We ran r2SCAN meta-GGA on orthorhombic CaFeO₃ and found that its theoretical electronic band gap is 0.0 eV.

We ran mTASK on an atomically thin sheet of monoclinic CoFCl (P2₁/m, #11) (1L) (remark: doubtful) and found that its me* is 8.88 m₀.

When Ti4Fe2Ir4Pd2Zn3Ga (Fmm2) is calculated with r2SCAN meta-GGA, the DOS near EF (about ±0.4 eV) is 0.276 states/eV per atom and the energy of mixing ΔE_mix (reference states: Ti₂FeIr₂PdZn₂ and Ti₂FeIr₂PdGa₂, both in space group P-4m2) is -9.355 meV/atom.

When the (001) surface of SnGe (Pmma) (12.3 Å film, hydrogen-capped) is calculated with DFT (PBEsol), the DOS near EF (about ±0.2 eV) is 0.058 states/eV per atom and the surface energy referenced to the bulk and molecular H₂ is 0.777 J/m^2.

We ran r2SCAN+D4 on a neutral As-on-In antisite defect (site 4 of 5) in monoclinic In₅AlAs₆ (C2, #5) (36-atom supercell, referenced to the pure elements) and found that its defect formation enthalpy ΔHf is 2.1 eV.

We ran r2SCAN+SOC on the (010) surface of ScZr2Au6 (C2/m) (15.3 Å film) and found that its DOS near EF (about ±0.2 eV) is 0.429 states/eV per atom.

When neutral interstitial H in monoclinic Nb₂Ti₃C₅ (C2/m, #12) (calculated in a cell of 30 atoms) is calculated with DFT (PBEsol), the DOS near EF (about ±0.4 eV) is 0.292 states/eV per atom.

We ran r2SCAN meta-GGA on a Ga-on-Zn substitution in orthorhombic Cu₂ZnSnS₄ (Pmn2₁, #31) (1 in every 4 substituted) and found that its theoretical maximum gap around the Fermi energy is 0.518 eV and its theoretical occupied-unoccupied gap is 0.000 eV.

When a Pb-on-Al substitution in trigonal Co₂Al₂Si (P-3m1, #164) (1 in every 12 substituted) is calculated with optB86b-vdW, the DOS near EF (about ±0.4 eV) is 0.573 states/eV per atom.

We ran DFT (PBEsol) on Ca2PbSnO6 (P21/c) and found that its G_VRH is 65.37 GPa, its Young's modulus (Voigt–Reuss–Hill average) is 169.3 GPa, its Poisson's ratio (Voigt–Reuss–Hill average) is 0.295, its longitudinal acoustic velocity (polycrystalline average) is 5.919 km s⁻¹ and its polycrystalline transverse sound velocity is 3.192 km s⁻¹.

We ran HSE06 hybrid DFT on the monoclinic CaIn₃Bi₂(001) surface (C2/c, #15) (film thickness 8.9 Å) and found that its theoretical electronic band gap is 0.0 eV.

When Lu4S5O3 (Cm) is calculated with HSE06 hybrid DFT, the hole eff. mass (directional harmonic avg.) is 0.963 m₀, the G_VRH is 30.95 GPa, the Young's modulus (Voigt–Reuss–Hill average) is 82.88 GPa, the Poisson's ratio (Voigt–Reuss–Hill average) is 0.339, the longitudinal acoustic velocity (polycrystalline average) is 4.382 km s⁻¹ and the polycrystalline transverse sound velocity is 2.164 km s⁻¹.

We ran BEEF-vdW on the rhombohedral La₂PTe(11-20) surface (R3m, #160) (film thickness 4.2 Å) (remark: doubtful: it includes the strain energy of another functional's geometry) and found that its specific surface energy is 0.8 J/m^2.

When monoclinic Pd₅Al₆ (C2/m, #12) is calculated with PET-MAD-S 1.6 (machine-learned potential) (remark: without LO-TO splitting), the top zone-centre optical mode is 344 1/cm.

We ran r2SCAN meta-GGA on Zn substituting for Ga in Ga2Al2AsSb3 (P-4m2) (1 in 8) and found that its ΔE_sub is 0.5 eV.

When a Be-on-Ni substitution in tetragonal Ni₂B (I4/mcm, #140) (1 in every 16 substituted) is calculated with r2SCAN meta-GGA, the DOS near EF (about ±0.4 eV) is 0.556 states/eV per atom.

When a Be-on-Ge substitution in tetragonal GeS₂ (I-42d, #122) (1 in every 10 substituted) is calculated with SOGGA (remark: doubtful: it includes the strain energy of another functional's geometry), the ΔE_sub is 1.6 eV.

We ran HISS on the (11-20) surface of LaRh2CoGa4 (R-3m) (10.4 Å film) and found that its DOS near EF (about ±0.2 eV) is 0.412 states/eV per atom.

We ran DFT (PBEsol) on a neutral Mg vacancy (site 3 of 3) in Mg2ZnO3 (Cmmm) (48-atom cell) (remark: doubtful) and found that its total spin moment ms of the cell is 0.107 μ_B and its largest local spin magnetic moment μ_spin is 0.010 μ_B.

When a neutral S vacancy (next to 3 Sb) in monoclinic Bi₃SbS₃Te₃ (Cm, #8) (calculated in a cell of 30 atoms) is calculated with HSE06+D3(BJ), the theoretical occupied-unoccupied gap is 0.461 eV.

We ran mBEEF on neutral interstitial B in tetragonal Pd₂CuIn (P4/mmm, #123) (calculated in a cell of 32 atoms) and found that its DOS near EF (about ±0.4 eV) is 0.289 states/eV per atom.

We ran HISS on the (010) surface of CuBiO2 (C2/m) (3.6 Å film) and found that its electron affinity (EA) is 2.7 eV.

We ran DFT (PBEsol) on the cubic Co₃Ni(111) surface (Pm-3m, #221) (film thickness 8.0 Å) and found that its average nearest-neighbor distance ⟨dNN⟩ is 2.395 angstrom, its slab thickness between the outermost nuclei is 5.976 angstrom and its minimum distance between any two atoms is 2.384 angstrom.

When monoclinic ordered MgTe₀.₇₅S₀.₂₅ (Cm, #8) is calculated with DFT (PBEsol), the hole eff. mass (directional harmonic avg.) is 0.495 m₀, the G_VRH is 12.05 GPa, the Young's modulus (Voigt–Reuss–Hill average) is 32.78 GPa, the Γ-point frequency of the computational cell's topmost phonon branch is 308.8 1/cm, the energy of mixing ΔE_mix (reference states: MgTe and MgS, both in space group P63mc) is 35.69 meV/atom and the Poisson's ratio (Voigt–Reuss–Hill average) is 0.360.

We ran HSE06 hybrid DFT on orthorhombic Zr₃Ni₄Bi₂Sb₂ (Fmm2, #42) and found that its theoretical maximum gap around the Fermi energy is 0.607 eV and its theoretical occupied-unoccupied gap is 0.607 eV.

When a neutral Te vacancy (site 1 of 6) in trigonal MgHg₂Te₃ (P3m1, #156) (calculated in a cell of 48 atoms) is calculated with r2SCAN meta-GGA (remark: doubtful: the result may have an error that comes from the set-up or the analysis), the mean outward NN displacement Δr around the defect is -0.456 angstrom.

When monoclinic Cd₂Nb₂O₇ (C2/m, #12) is calculated with r2SCAN meta-GGA, the formation enthalpy is -2.4 eV per atom.

When the monoclinic Na₄GaI₅(110) surface (C2/m, #12) (film thickness 8.6 Å) is calculated with r2SCAN meta-GGA, the theoretical electronic band gap is 3.5 eV.

We ran DFT (PBEsol) on tetragonal Fe₂Co₃Pt₅ (P4/mmm, #123) (remark: without LO-TO splitting) and found that its top zone-centre optical mode is 268 1/cm.

We ran DFT (PBEsol) on a neutral Ta vacancy in tetragonal Ta₄WRu₃ (I4/mmm, #139) (calculated in a cell of 32 atoms) and found that its DOS near EF (about ±0.4 eV) is 0.600 states/eV per atom.

We ran r2SCAN meta-GGA on the monoclinic TiNbAl₆(010) surface (C2/m, #12) (film thickness 7.6 Å) and found that its electron work function is 4.4 eV.

We ran r2SCAN+SOC on the (100) surface of YIrZn (Cmcm) (6.2 Å film) and found that its electron work function is 3.6 eV.